## W₁₀AlNb (P1̄, #2)
PET-MAD-S 1.6 (machine-learned potential) results
Voigt–Reuss–Hill shear modulus: 113.7 GPa
Hill Young's modulus E_H: 290.7 GPa
ν (Hill average): 0.279
isotropic aggregate V_P: 4.681 km s⁻¹
transverse sound velocity v_t of the polycrystalline aggregate: 2.593 km s⁻¹
Debye temperature from elastic constants: 341.1 K

## AgBaSi (P6₃/mmc, #194)
PET-OMat-S (machine-learned potential) results
Voigt–Reuss–Hill shear modulus: 17.01 GPa
Hill Young's modulus E_H: 45.01 GPa
C11: 70.73 GPa
C12: 44.76 GPa
C13: 22.98 GPa
C33: 63.58 GPa

## In₄ZnMgO₈ (R3m, #160)
PET-MAD-S 1.6 (machine-learned potential) results
Voigt–Reuss–Hill shear modulus: 59.58 GPa
Hill Young's modulus E_H: 158.5 GPa
C11: 256.3 GPa
C12: 121.5 GPa
C13: 104.6 GPa
C33: 232.3 GPa

## Al₂Ba₂O₅ (C2/m, #12)
PET-OMAD-S (machine-learned potential) results
Voigt–Reuss–Hill shear modulus: 58.67 GPa
Hill Young's modulus E_H: 149.2 GPa
ν (Hill average): 0.272
isotropic aggregate V_P: 5.898 km s⁻¹
transverse sound velocity v_t of the polycrystalline aggregate: 3.303 km s⁻¹
Debye temperature from elastic constants: 453.9 K

## MoW₂TaAs₄ (Pmm2, #25)
PET-MAD-S 1.6 (machine-learned potential) results
Voigt–Reuss–Hill shear modulus: 103.5 GPa
Hill Young's modulus E_H: 261.9 GPa
ν (Hill average): 0.265
isotropic aggregate V_P: 5.214 km s⁻¹
transverse sound velocity v_t of the polycrystalline aggregate: 2.948 km s⁻¹
Debye temperature from elastic constants: 383.8 K

## Ga₂Hf₈SiGe (P422, #89)
SevenNet-0 (machine-learned potential) results
Voigt–Reuss–Hill shear modulus: 34.64 GPa
Hill Young's modulus E_H: 95.06 GPa
highest phonon frequency at q = 0 for the cell used in the calculation: 298.9 cm⁻¹
energy relative to the composition-weighted average of Hf₄GaSi and Hf₄GaGe in their I422 forms: -2.102 meV/atom
ν (Hill average): 0.372
isotropic aggregate V_P: 3.789 km s⁻¹

## ZnHg₂SeTe₂ (I4̄m2, #119)
Stillinger-Weber (force field) results
Voigt–Reuss–Hill shear modulus: 16.97 GPa
Hill Young's modulus E_H: 45.53 GPa
C11: 73.80 GPa
C12: 31.61 GPa
C13: 38.74 GPa
C33: 65.40 GPa

## Ga₂Zn₂Pt₂Mg (R3̄m, #166)
PET-MAD-S 1.6 (machine-learned potential) results
Voigt–Reuss–Hill shear modulus: 34.47 GPa
Hill Young's modulus E_H: 93.28 GPa
C11: 203.4 GPa
C12: 112.2 GPa
C13: 50.76 GPa
C33: 150.3 GPa